DFT results

* Au2In2Sc3 (Cmmm, no. 65): DFT (r2SCAN) Vzz(Au) 35.4 ×10²¹ V/m², EFG asymmetry parameter η at the Au site 0.13, magnitude of CQ(Au) 468 MHz, highest zero-field quadrupole resonance frequency of the Au nuclei 235 MHz
* PdAuF5 (P-1): DFT (r2SCAN) Vzz(Au) -17.6 ×10²¹ V/m², EFG asymmetry parameter η at the Au site 0.10, magnitude of CQ(Au) 233 MHz, highest zero-field quadrupole resonance frequency of the Au nuclei 117 MHz
* Fe4NiPt4 (I4/mmm, no. 139): DFT (r2SCAN) Vzz(Pt) -5.10 ×10²¹ V/m², EFG asymmetry parameter η at the Pt site 0.72
* Ir6MoTi5 (Immm, no. 71): DFT (r2SCAN) Vzz(Mo) 1.75 ×10²¹ V/m², EFG asymmetry parameter η at the Mo site 0.57, magnitude of CQ(Mo) 0.928 MHz, highest zero-field quadrupole resonance frequency of the Mo nuclei 0.264 MHz
* AuFe2Pt (P4/mmm, no. 123): DFT (r2SCAN) Vzz(Pt) 4.39 ×10²¹ V/m², EFG asymmetry parameter η at the Pt site 0.00, Vzz(Au) 0.85 ×10²¹ V/m², EFG asymmetry parameter η at the Au site 0.00
* AuBaGe (P63/mmc, no. 194): DFT (r2SCAN) Vzz(Au) 30.7 ×10²¹ V/m², EFG asymmetry parameter η at the Au site 0.00
* IrNi3Sb8 (P2/m, no. 10): DFT (r2SCAN) Vzz(Ir) 9.40 ×10²¹ V/m², EFG asymmetry parameter η at the Ir site 0.15, magnitude of CQ(Ir) 185 MHz, highest zero-field quadrupole resonance frequency of the Ir nuclei 93.0 MHz
* AuCs2F8I (Immm, no. 71): DFT (r2SCAN) Vzz(Au) -17.4 ×10²¹ V/m², EFG asymmetry parameter η at the Au site 0.25
* Y10IrAl3 (P63/mmc): DFT (r2SCAN) Vzz(Ir) 40.0 ×10²¹ V/m², EFG asymmetry parameter η at the Ir site 0.00, magnitude of CQ(Ir) 789 MHz, highest zero-field quadrupole resonance frequency of the Ir nuclei 394 MHz
* HgS (P63/m): r2SCAN+rVV10 Vzz(Hg) 47.6 ×10²¹ V/m², EFG asymmetry parameter η at the Hg site 0.33, magnitude of CQ(Hg) 445 MHz, highest zero-field quadrupole resonance frequency of the Hg nuclei 227 MHz
* AuO6V2 (Ibam, no. 72): r2SCAN+U Vzz(Au) 15.3 ×10²¹ V/m², EFG asymmetry parameter η at the Au site 0.17, magnitude of CQ(Au) 203 MHz, highest zero-field quadrupole resonance frequency of the Au nuclei 102 MHz
* FeHfIr4Zn2 (P4/mmm, no. 123): DFT (r2SCAN) Vzz(Hf) -0.73 ×10²¹ V/m², magnitude of CQ(Hf) 59.7 MHz, highest zero-field quadrupole resonance frequency of the Hf nuclei 12.8 MHz, Vzz(Fe) 0.17 ×10²¹ V/m²
* IrO4Rh (I41md, no. 109): DFT (r2SCAN) Vzz(Ir) -20.4 ×10²¹ V/m², EFG asymmetry parameter η at the Ir site 0.12, magnitude of CQ(Ir) 402 MHz, highest zero-field quadrupole resonance frequency of the Ir nuclei 201 MHz
* IrNb2V3 (P63/mmc, no. 194): DFT (r2SCAN) Vzz(Nb) -0.16 ×10²¹ V/m², Vzz(V) 2.70 ×10²¹ V/m²
* Ca2IrO6Pt (C2/m, no. 12): DFT (r2SCAN) Vzz(Ir) 19.4 ×10²¹ V/m², EFG asymmetry parameter η at the Ir site 0.90
* Mg8Pd2Au (C2/m): DFT (r2SCAN) Vzz(Au) -7.87 ×10²¹ V/m², EFG asymmetry parameter η at the Au site 0.65
* CuIrMgZn (Pmmm, no. 47): DFT (r2SCAN) Vzz(Ir) 9.22 ×10²¹ V/m², EFG asymmetry parameter η at the Ir site 0.76
* AuCuO2 (P63/mmc, no. 194): DFT (r2SCAN) Vzz(Au) -23.7 ×10²¹ V/m², EFG asymmetry parameter η at the Au site 0.00
* Ce2Pt2Pb (P4/mbm): DFT (r2SCAN) Vzz(Pt) 29.6 ×10²¹ V/m², EFG asymmetry parameter η at the Pt site 0.03, EFG asymmetry parameter η at the Pb site 0.14
* BBa2GaPt6 (R-3m, no. 166): DFT (r2SCAN) Vzz(Pt) -20.0 ×10²¹ V/m², EFG asymmetry parameter η at the Pt site 0.01
* TaFe2Ir (P4/mmm): DFT (r2SCAN) Vzz(Ta) 2.26 ×10²¹ V/m², magnitude of CQ(Ta) 173 MHz, highest zero-field quadrupole resonance frequency of the Ta nuclei 37.1 MHz, EFG asymmetry parameter η at the Fe site 0.09
* V6RuIr (Amm2): DFT (r2SCAN) Vzz(Ir) -5.92 ×10²¹ V/m², EFG asymmetry parameter η at the Ir site 0.50
* CuGe2PtSr (I-4m2, no. 119): DFT (r2SCAN) Vzz(Pt) 1.56 ×10²¹ V/m², EFG asymmetry parameter η at the Pt site 0.00
* AgAu2Ba8Ir (P2/m, no. 10): DFT (r2SCAN) Vzz(Ir) 1.59 ×10²¹ V/m², EFG asymmetry parameter η at the Ir site 0.51, magnitude of CQ(Ir) 31.3 MHz, highest zero-field quadrupole resonance frequency of the Ir nuclei 16.3 MHz